DFT results

| Formula | Symmetry | System | Theory | Valence band maximum below the vacuum level [eV] |
|---|---|---|---|---|
| CdCl2 | No. 166 | 2D sheet, 2 ML | PBE+D3(BJ) | 7.99 |
| MoSe2 | - | neutral Se-on-Mo antisite in a sheet, 36-atom cell | optB88-vdW | 5.22 |